DFT results

| Formula | Symmetry | Case | Functional | Remark | Result |
|---|---|---|---|---|---|
| gas-phase reaction Ru(cyclo[CHCHCHCHN])(EtCp) + Si(OH)(OSiH3)3 → Ru(EtCp)(OH) + Si(OSiH3)3(cyclo[NCHCHCHCH]) | - | second reactant: a molecular model of a lone silanol; surface modeled: silica | transition-state theory with Eckart tunneling on r²SCAN-D4//ωB97X-D3(BJ) | not checked against measurements; in ωB97M-V at 300 °C it's limited by the products' separation, so only an upper bound | common logarithm of the high-pressure limiting rate coefficient in cm³ molecule⁻¹ s⁻¹ at 100 °C -37.4; common logarithm of the high-pressure limiting rate coefficient in cm³ molecule⁻¹ s⁻¹ at 200 °C -31.3; common logarithm of the high-pressure limiting rate coefficient in cm³ molecule⁻¹ s⁻¹ at 300 °C -27.4; common logarithm of the high-pressure limiting rate coefficient in cm³ molecule⁻¹ s⁻¹ at 400 °C -24.7 |
| TiN(111), with a full layer of O in the places of the next N, and H on one O in three | - | surface Ti atom (bonded to 3 O, and to O and 2 Cl of the adsorbate; 1.1 Å above the adsorbate-free surface's top heavy atom) beside intact adsorbed MoOCl4, coverage 1.08 per nm² | r²SCAN ΔSCF on r²SCAN+rVV10 geometries | its lab check passed, but had no case like this; an idealized termination; a bond of the surface opens | initial-state part of BE(Ti 2p3/2) − BE(substrate Ti 2p3/2) 0.29 eV |
| clean (110) surface of molybdenum | - | reaction Hf(NMe2)4 → C8H23HfN4* + H* (by C-H scission; Hf(NMe2)4 = tetrakis(dimethylamido)hafnium) at a full inhibitor layer of butanal (bound by butanal → C4H7O* + ½ H2; 5.9 per nm²), 1.54 nm² supercell | optB88-vdW//r²SCAN+rVV10 | not checked against measurements; a higher saddle may lie on the way | transition-state energy referenced to the reactants at infinite separation 2.42 eV; activation energy from the adsorbed state 3.20 eV; change in transition-state energy due to the inhibitor (inhibited − uninhibited, most favorable site on each) 5.20 eV |
| the gas-phase reaction Mg(OiPr)2 → Mg(OiPr) + OiPr | - | - | a collision-limit estimate on ωB97M(2)//PBE0-D3(BJ) | not checked against measurements | log10 of the upper-bound first-order rate constant (s⁻¹) in the high-pressure limit at 200 °C -23.8; log10 of the upper-bound first-order rate constant (s⁻¹) in the high-pressure limit at 300 °C -16.3; log10 of the upper-bound first-order rate constant (s⁻¹) in the high-pressure limit at 400 °C -11.0 |
| low-density amorphous InGaZnO4 (4.75 g/cm³) | - | Zn atom (neighbours O at 1.88, 1.97 and 1.98 Å; H at 1.74 Å; nearest metal In at 2.99 Å; 1.74 Å from the defect) at an O vacancy holding one H (charge +1; as H on metal; the missing O was bonded to 1 In, 1 Ga and 1 Zn; nearest metals In at 2.0 Å, Zn at 2.0 Å, Ga at 3.4 Å, In at 3.6 Å and Zn at 4.1 Å) | DFT-r2SCAN | not checked against measurements; a learned potential made the glass; without the cell's charged background, about 0.2 eV higher per unit of positive charge; with the core hole its sign may differ | initial-state contribution to the Zn 1s binding energy shift from the average over Zn atoms in the defect-free film 0.59 eV; defect-induced initial-state shift in the Zn 1s binding energy of the same atom 0.76 eV |
| intermediate in the gas-phase ligand-exchange reaction MoOCl4 + Al(C2H5)3 → MoO(C2H5)Cl3 + Al(C2H5)2Cl | - | S = 0, old bonds retained and new bonds formed, not on the reaction path | ωB97M-V//ωB97X-D3(BJ) | not checked against measurements | relative enthalpy ΔH at 298 K (isolated reactants taken as zero) -44.5 kJ mol⁻¹ |
| O interstitial near the amorphous HfO2/amorphous InGaZnO4 interface | - | 0.5 Å into the amorphous HfO2 from interface 1, bonded to 1 Hf + 1 O + 1 Zn at charge 0, bonded to 1 Hf + 1 In + 1 Zn at charge -2 | DFT-r2SCAN | one site in one model; shallow levels aren't counted; includes a wider rearrangement of the stack; its depth differs with its charge | most stable defect charge state with the Fermi energy at the amorphous InGaZnO4 valence-band edge 0.00 e; thermodynamically stable charge state for EF at the a-InGaZnO4 CBM -2 e |
| gaseous TiCp(NH2) | - | name: amido(cyclopentadienyl)titanium | CCSD(T)//ωB97X-D3(BJ) | not checked against measurements | vertical ionisation energy (VIE) 6.14 eV; AIE 6.04 eV |
| H⁺ dissociation from CH4N5⁺ (the conjugate acid of CH3N5) in aqueous medium | - | ligand, in any protonation state: 5-aminotetrazolate | r²SCAN-D4/SMD//B3LYP-D4 with no outer waters and a literature proton hydration energy | the same calculation in ωB97M-V/SMD missed its lab check; the method's mean absolute error on like measurements is 3.4 log units | pKa (25 °C) -1.6 |
| L12 Pt3Ga | Pm-3m | at the r2SCAN equilibrium geometry | DFT-r2SCAN | the lattice has imaginary phonons at 295 K in one or more functionals | average carrier speed at the Fermi level 3.96 ×10⁵ m/s |
| AlH(CH3)Cl on Al/Rh-terminated RhAl(110) | - | - | rev-vdW-DF2 | - | ΔE_ZPE upon adsorption 0.02 eV; total net Bader charge summed over the adsorbate atoms 0.24 e; work-function difference between the surface with and without the adsorbate, one adsorbate per 1.01 nm² 0.02 eV; highest harmonic vibrational frequency of the adsorbate 3012 1/cm |
| copper (Cu) | Fm-3m | free-standing 0.25 nm thick (110) film, 2-layer slab at 300 K, current in the [1-10] direction | RPBE on rescaled r²SCAN geometries | not checked against measurements | ballistic conductance per width G/W at -0.2 eV relative to the Fermi level 3.96 G₀/nm; ballistic conductance per width G/W at -0.1 eV relative to the Fermi level 4.25 G₀/nm; ballistic conductance per width G/W at +0.1 eV relative to the Fermi level 4.63 G₀/nm; ballistic conductance per width G/W at +0.2 eV relative to the Fermi level 4.80 G₀/nm |